Simulation summary

clean molybdenum (110) surface, reaction AlEt3 → AlEt2* + Et* (AlEt3 = triethylaluminium) at a full inhibitor layer of (dimethylamino)trimethylsilane (bound by SiMe3(NMe2) → SiC5H14N* + ½ H2; 2.0 per nm²), A = 1.54 nm² per cell; r²SCAN+rVV10 (remark: the inhibitors move aside, over an unknown barrier); transition-state Al–C distance (reacting atoms) 2.81 Å; transition-state Al–Mo distance (reacting atoms) 2.78 Å; transition-state C–Mo distance (reacting atoms) 2.37 Å
bare Ru(0001), reaction AlMe2(OiPr) → AlMe(OiPr)* + Me* (AlMe2(OiPr) = isopropoxodimethylaluminium) at a full inhibitor layer of (dimethylamino)trimethylsilane (bound by SiMe3(NMe2) → SiC5H14N* + ½ H2; 1.9 per nm²), less one molecule per cell,, 1.57 nm² cell; r²SCAN+rVV10 (remark: an unconfirmed saddle); transition-state Al–C distance (reacting atoms) 3.58 Å; transition-state Al–Ru distance (reacting atoms) 2.90 Å; transition-state C–Ru distance (reacting atoms) 2.27 Å